{"compound": "6-layer MoS2 stacked AbA BcB CaC BcB AbA BcB from bottom to top", "system": "sites lettered from the bottom, anions in capitals", "method": "r2SCAN+rVV10", "remark": "not checked against measurements", "⟨φ⟩_5 − ⟨φ⟩_4 (layer averages of the electrostatic potential at the atoms, numbered from the lowest layer) [mV]": 54.8, "electron transfer into layer 5 from the underlying layer 4 [×10¹² cm⁻²]": -1.78, "⟨φ⟩_6 − ⟨φ⟩_5 (layer averages of the electrostatic potential at the atoms, numbered from the lowest layer) [mV]": -61.3, "electron transfer into layer 6 from the underlying layer 5 [×10¹² cm⁻²]": 1.84}
{"compound": "AbA–BcB–AbA–CaC–AbA–BcB-stacked 6-layer WS2 slab", "system": "sites lettered from the bottom, anions in capitals", "method": "r2SCAN+rVV10", "remark": "not checked against measurements", "⟨φ⟩_5 − ⟨φ⟩_4 (layer averages of the electrostatic potential at the atoms, numbered from the lowest layer) [mV]": -55.1, "electron transfer into layer 5 from the underlying layer 4 [×10¹² cm⁻²]": 1.72, "⟨φ⟩_6 − ⟨φ⟩_5 (layer averages of the electrostatic potential at the atoms, numbered from the lowest layer) [mV]": -60.6, "electron transfer into layer 6 from the underlying layer 5 [×10¹² cm⁻²]": 1.70}